DFT results

rMGGAC predicts that Cs4Li4Te3S [I4mm] has a hole mass (harmonic mean over directions) of 1.002 m_e.
PET-OMAD-S+D3(BJ) (machine-learned potential) gives Li2In2Se3Te [C2] a volume of 26.0 Å³ per atom.
r²SCAN0 predicts that RuHCl6 [C2/m] (at 2 GPa) has a net magnetic moment of 0.00 μB per atom.
r2SCAN predicts that Au3BiS4 [I-42m] (remark: without LO-TO splitting) has a highest zone-center phonon frequency of 267 cm⁻¹.